Computed values

hydroxylated (0001) surface of α-Al2O3 at a bridging OH coverage of 15.3 nm⁻², band of the bend of OH bonded to two Al (the 4th highest in wavenumber of 4 such; one mode per cell) at the reacting site after the step O-H* + MoOCl4 → O-MoOCl3* + HCl, cell area 1.4 nm² | DFT-PBEsol (remark: not checked against measurements; the product may have lower forms; less sure, as it couples to atoms that were held; rough, from few k-points) | infrared intensity (per cell, summed over both in-plane directions) 150 km/mol
silicon (001) (clean, 2x1 reconstruction), band of the Si-H stretch of SiH bonded to three Si (one mode per cell) at the reacting site after the step H2O(g) → OH* + H* (at the two atoms of one dimer (bare Si and bare Si)), cell area 2.4 nm² | rev-vdW-DF2 (remark: not checked against measurements; the product may have lower forms) | infrared intensity (per cell, field normal to the surface) 16 km/mol
H-saturated Ge(100)-2×1 (two H per dimer, one on each Ge), band of the antisymmetric C-H stretch of CH3 bonded to N (the higher in wavenumber of 2 such; 3 modes per cell) at the reacting site after the step Ge-H* + Hf(NMe2)4 → Ge-Hf(NMe2)3* + HNMe2, cell area 1.3 nm² | DFT-PBEsol (remark: not checked against measurements; the product may have lower forms; rough, from few k-points) | infrared intensity (per cell, summed over both in-plane directions) 47 km/mol
hydroxylated monoclinic HfO2(-111) with terminal and bridging OH densities of 2.3 and 2.3 nm⁻² respectively, band of the Hf-O stretch of OH bonded to Hf (one mode per cell) at the reacting site before the step O-H* + WF6 → O-WF5* + HF, cell area 1.3 nm² | r2SCAN+rVV10 (remark: not checked against measurements; less sure, as it couples to atoms that were held) | infrared intensity (per cell, field normal to the surface) 26 km/mol
amorphous SiO2 with 4.1 OH per nm², band of the O-H stretch of hydrogen-bonded OH bonded to Si (the higher in wavenumber of 2 such; one mode per cell) at the reacting site before the step O-H* + O-SiH3* → (O)2SiH2* + H2 (earlier: SiH3(NiPr2) binds at O-H and loses NiPr2 as HNiPr2), 1.5 nm² cell | DFT-PBEsol (remark: not checked against measurements; one small patch, and a learned potential made the glass) | infrared intensity (per cell, field normal to the surface) 20 km/mol
(10-10) surface of AlN with one NH2 group bonded to each outermost aluminum and one hydrogen atom to each outermost nitrogen, band of the free N-H stretch of hydrogen-bonded NH2 bonded to Al (one mode per cell) at the reacting site after the step N-H* + HfCl4 → N-HfCl3* + HCl, cell area 0.9 nm² | HSE06-D3(BJ) (remark: not checked against measurements; the product may have lower forms) | infrared intensity (per cell, field normal to the surface) 0.4 km/mol
β-Si3N4(0001) functionalized with NH2 at 6.0/nm² and NH at 6.0/nm², band of the rock of CH2 bonded to C and Si (mixed with the bend of NH bonded to two Si; rock of CH2 bonded to two C; the lower in wavenumber of 2 such; one mode per cell) at the reacting site after the step N-H* + Si(nPr)Cl3 → N-Si(nPr)Cl2* + HCl, cell area 1.5 nm² | r2SCAN+rVV10 (remark: not checked against measurements; the product may have lower forms; less sure, as it couples to atoms that were held) | infrared intensity (per cell, field normal to the surface) 9.2 km/mol
Si0.5Ge0.5(100)-(2×1), with one H on each dimer atom, band of the symmetric Hf-Cl stretch of Cl bonded to Hf (one mode per cell) at the reacting site after the step Si-H* + HfCl4 → Si-HfCl3* + HCl, 1.2 nm² cell | r2SCAN+rVV10 (remark: not checked against measurements; this method's intensities are noisy on Si and Ge, and weak ones by twofold or more; one random arrangement of the alloy; the product may have lower forms) | infrared intensity (per cell, field normal to the surface) 9.2 km/mol
fluorinated rutile TiO2(110), with 5.2 terminal F and 5.2 bridging F per nm², band of the Ti-F stretch of F bonded to Ti (mixed with the motion of the slab's own bonds; one mode per cell), cell area 1.1 nm² | rev-vdW-DF2 (remark: not checked against measurements; one of several forms of this termination) | infrared intensity (per cell, field normal to the surface) 330 km/mol